First-principles data

According to r²SCAN, MgAgAl (Imma) has an a of 5.500 angstrom, a lattice parameter b of 5.325 angstrom, a c-axis lattice parameter of 7.396 angstrom, a theoretical density of 4.880 g/cm^3, an average nearest-neighbor distance ⟨d_NN⟩ of 2.800 angstrom and an average distance from Ag to its 12 nearest neighbors of 2.907 angstrom.

At the r²SCAN level, Cd5Sn3Se8 (R-3m) (-3% biaxial strain in the (0001) plane) shows an a of 7.989 angstrom, a c-axis lattice parameter of 20.68 angstrom, a theoretical density of 6.753 g/cm^3, an average nearest-neighbor distance ⟨d_NN⟩ of 2.848 angstrom, a shortest Se nearest-neighbour distance of 2.816 angstrom and a maximum first-shell bond length around selenium of 2.944 angstrom.

According to r²SCAN, SrTe (P6_3/mmc) has an a of 4.665 angstrom, a c-axis lattice parameter of 8.114 angstrom, a theoretical density of 4.673 g/cm^3 and an average nearest-neighbor distance ⟨d_NN⟩ of 3.372 angstrom. In the lab, SrTe (rock-salt, Fm-3m) shows a density of 4.83 g/cm³.

At the r²SCAN level, KNa3Se2 (P-4m2) shows an a of 4.972 angstrom, a c-axis lattice parameter of 7.041 angstrom, a theoretical density of 2.538 g/cm^3 and an average nearest-neighbor distance ⟨d_NN⟩ of 3.021 angstrom.